Simulation summary

## CuCl2(001) surface, reaction Cu* + Cl* + CH3SH(g) → Cu(SCH3)* + HCl(g) at a top Cu atom (originally bonded to 4 Cl), 1.67 nm² cell
rev-vdW-DF2//r2SCAN+rVV10 results
remark: not checked against measurements; a lower magnetic state may exist; its electronic state is in doubt
reaction energy of the ligand's uptake: -0.41 eV

## monoclinic ZrO2 (space group P21/c), Ta on Zr's site next to Y on Zr's site, charge -1, spin 1/2, about C1 symmetry, nucleus: O with 1 Zr at 2.01 Å, 1 Ta at 2.03 Å and 1 Y at 2.29 Å, 2.03 Å from the atom with the most spin
HSE results
principal ¹⁷O hyperfine value (smallest in size): -0.16 MHz
principal ¹⁷O hyperfine value (middle in size): 7.54 MHz
principal ¹⁷O hyperfine value (largest in size): 8.40 MHz
core-polarization part of the isotropic ¹⁷O hyperfine coupling: 0.06 MHz

## H interstitial near the interface of SiO2 and Si0.5Ge0.5(001) strained to Si, 5.4 Å into the amorphous SiO2 from interface 1, bonded to 1 O at charge +1, bonded to 1 Si at charge -1
HSE results
remark: one site in one model
net spin moment (charge state 0): 1 μB
intrinsic atomic orbital (IAO) charge of the H atom (charge state 0): 0.01 e
largest Hirshfeld spin of one atom, on H (charge state 0): 0.86 μB

## amorphous InGaZnO_x (In/Ga/Zn molar ratio 3/1/2), O atom (of those within 4 Å) whose 1s level changes most at an O vacancy (charge 0)
r2SCAN with a full core hole results
remark: such values missed their lab check; a learned potential made the glass; some sites may ionize in a larger cell; some sites include a lasting rearrangement of the glass
shift of the onset of the O K-edge absorption (relative to the same atom without the defect, mean over 24 sites): -0.32 eV
shift of the onset of the O K-edge absorption (relative to the same atom without the defect, lowest of 24 sites): -1.41 eV
shift of the onset of the O K-edge absorption (relative to the same atom without the defect, highest of 24 sites): 0.32 eV
scatter (1σ) of the shift of the onset of the O K-edge absorption (over 24 sites): 0.37 eV
shift of the onset of the O K-edge absorption (relative to the same atom without the defect, mean over the 5 sites where it's bonded to 3 In and 1 Zn): -0.19 eV
shift of the onset of the O K-edge absorption (relative to the same atom without the defect, mean over the 5 sites where it's bonded to 1 In, 1 Ga and 2 Zn): -0.43 eV

## a shorted capacitor of tetragonal (P4mm) PbZr0.5Ti0.5O3 (001) between Ni(001) electrodes, 16 cation planes thick, ending in (Zr,Ti)O2 below and PbO above, ordered alloy, fcc Ni strained to fit the film, single domain, polarized away from the top interface, planes counted from the interface that the polarization points away from
r2SCAN+rVV10 results
remark: not checked against measurements; an interface reacted
density of states at the Fermi level in cation plane 7: 1e-05 per eV per cation
density of states at the Fermi level in cation plane 8: 3.2e-06 per eV per cation
density of states at the Fermi level in cation plane 9: 8.4e-06 per eV per cation
density of states at the Fermi level in cation plane 10: 6.3e-05 per eV per cation
density of states at the Fermi level in cation plane 11: 0.00024 per eV per cation
density of states at the Fermi level in cation plane 12: 0.0031 per eV per cation

## CH4 adsorbed on GaN(10-10), with one F on each top Ga and one H on each top N, coverage 1.01 per nm², intact
HSE06-D3//r2SCAN+rVV10 results
remark: not checked against measurements
adsorption energy (negative if bound): -0.24 eV

## amorphous Ga-Zn oxide (Ga:Zn = 1:2), Zn atom (bonded to 4 O; 3.72 Å from the defect) (the higher in coupling of 2 such) at interstitial H (charge -1; as a hydroxyl; nearest metals Ga at 2.3 Å, Ga at 2.5 Å, Ga at 2.5 Å, Zn at 3.0 Å and Zn at 3.5 Å)
r²SCAN results
remark: such values missed their lab check; a learned potential made the glass; metals trap two of the electrons, and in HSE06 such forms are almost never as stable as charge +1
quadrupole coupling C_Q of ⁶⁷Zn: 30.4 MHz
field-gradient asymmetry η: 0.19

## the reaction Ru(CO)4* → Ru(CO)3* + CO* on Ru(0001) precovered with 9.8 H per nm², 1.02 nm² cell
r2SCAN+rVV10//rev-vdW-DF2 results
remark: the same calculation in rev-vdW-DF2 missed its lab check on clean surfaces' barriers; the clean surface's value is doubtful
energy of the transition state less that on the clean surface, both relative to the gas: 0.68 eV